Calculated properties

W_1 on Ir(111) by r2SCAN+rVV10 => d(ad–Ir), shortest, most stable site 2.34 angstrom, adatom height at the lowest-energy site, relative to the outermost atom of the clean surface 1.74 angstrom, Bader charge in the ground-state adsorption site 0.86 e, abs(ms) of the adatom from Hirshfeld partitioning, lowest-energy adsorption site 0.00 μB, energy in the hcp hollow less that in the fcc hollow -0.212 eV